First-principles data

DFT-r2SCAN run on amorphous ternary oxide containing gallium and zinc in a mole ratio of 5 to 1, Ga atom (bonded to 5 O; 3.78 Å from the defect) at an O vacancy (charge 0; the missing O was bonded to 3 Ga; nearest metals Ga at 1.4 Å, Ga at 1.6 Å, Ga at 2.6 Å, Ga at 3.3 Å and Ga at 3.3 Å) (remark: not checked against measurements; a learned potential made the glass; includes a lasting rearrangement of the glass; with the core hole its sign may differ) finished: initial-state Ga 1s core-level binding energy shift relative to the Ga average in the defect-free film = 0.15 eV, Ga 1s binding energy shift in the initial-state approximation, relative to the same atom without the defect = 0.04 eV
PBEsol on r2SCAN geometries run on NbN in P-6m2, Ga migration by the vacancy mechanism, on N's site, paired with a vacancy of N (remark: not checked against measurements) finished: Eb(solute–vacancy), with Eb > 0 for attraction = 0.49 eV
DFT-HSE06 run on O vacancy in the interfacial region of orthorhombic Hf0.5Zr0.5O2(100) on amorphous Al2O3, 3.4 Å from interface 1 in a-Al2O3, coordinated by 3 Al (remark: one site in one model; this method missed its lab check) finished: isotropic HFCC (27Al) of the atom with the largest spin population, charge state +1 = 600.9 MHz
rev-vdW-DF2 run on Ti(CH3CH(CH3)O)4 adsorbed on Si/Ti-terminated C54-TiSi2(131) (axes a < b < c) finished: d(Ti_ads–Si_surf), shortest = 2.72 Å, nearest-neighbor distance from adsorbate Ti to surface Ti = 3.11 Å, d(O_ads–Ti_surf), shortest = 1.91 Å, longest intra-adsorbate C-C bond length = 1.53 Å, maximum Ti-O bond length within the adsorbate = 2.16 Å, maximum C-O bond length within the adsorbate = 1.46 Å
DFT-PBEsol run on Si(100)-(2×1), with one H on each dimer atom, band of the antisymmetric C-H stretch of CH3 bonded to C (4 modes per cell) at the reacting site after the step Si-H* + Hf(MeCp)2Me(OMe) → Si-Hf(MeCp)2(OMe)* + CH4, 1.2 nm² cell (remark: the product may have lower forms) finished: harmonic vibrational frequency (intensity-weighted average) = 3022 cm-1
r2SCAN on r2SCAN+rVV10 geometries run on amorphous-phase Al3O3N, one triplet O2 molecule, energetically preferred site in one glass model, centered 2.18 Å from the nearest atom of the unperturbed network, closest approach O–Al at 2.16 Å (remark: not checked against measurements; a learned potential made the glass; the search can miss sites where the gas takes an electron or reacts; the gas is partly an ion, which semilocal DFT favours; another electronic state may be lower) finished: binding energy of the dissolved species in the host (free gas as zero, negative if bound) = 1.42 eV
optB88-vdW//rev-vdW-DF2 run on reaction Cu(hfac)2* → Cu(hfac)* + hfac* on Al-terminated θ-CuAl2(001) precovered with 21.9 Cu per nm², 1.83 nm² cell, hfac: hexafluoroacetylacetonate (remark: the same calculation in rev-vdW-DF2 missed its lab check on clean surfaces' barriers; the surface itself rearranges; counts from the reactant's rearranged layer; the layer is metastable; only an estimate, as no saddle converged; it binds differently on the clean surface) finished: transition-state destabilisation relative to the clean surface, both energies referenced to the gas (positive = less stable) = 3.34 eV
RPBE run on a single Cr adatom on Pd(111) (remark: the same calculation in r2SCAN+rVV10 missed its lab check on barriers; the slab's magnetism may be an artefact) finished: ΔE_hop, easy direction = 0.071 eV
r2SCAN on r2SCAN+rVV10 geometries run on a-C:H with 36 at.% H (modeled as C96H54), reaction C=C + NH3 → C(NH2)-CH of one molecule with one C=C bond, at one 1.35 Å bond picked as typical, with the attacked C bonded to 3 C, and the double bond's other C to 1 H and 2 C at angles of 120° and 124° to the bond (remark: not checked against measurements; the glass is a bond-switching model) finished: initial-state energy (molecule next to the bond) referenced to the free gas and the bare glass = -0.22 eV
HSE06-D3(BJ)//r2SCAN+rVV10 with a CCSD(T) cluster correction run on β-Si3N4(0001) surface with 6.0 NH2 groups and 6.0 NH groups per nm², etch step (*N)2(*NH)SiBr + HF(g) → (*N)2SiBrF···*NH2 (HF adding across the Si-N back bond (to *NH)), 1.50 nm² supercell (remark: r2SCAN+rVV10 missed its lab check on barriers; a higher saddle may lie on the way) finished: Ea (from the adsorbed state) = 1.82 eV
r2SCAN+rVV10 run on Al(100) + 0.8 Br/nm² (adsorbed on the bare surface), reaction Br(g) → Br(surface), surface unit cell of 1.27 nm² (remark: this method missed its lab check) finished: mean ΔE_rxn from zero up to this coverage = -3.04 eV
DFT-r2SCAN run on monoclinic (P21/c) HfO2 with Sr on 6.25% of the cation sites and W on 6.25% of the cation sites, stress-free, one quasi-random Hf28Sr2W2O64 cell (remark: not checked against measurements) finished: shortest edge length of the pseudo-cubic unit cell = 5.143 Å, intermediate-length cell edge in the pseudocubic setting = 5.204 Å, long-axis lattice parameter of the pseudocubic cell = 5.319 Å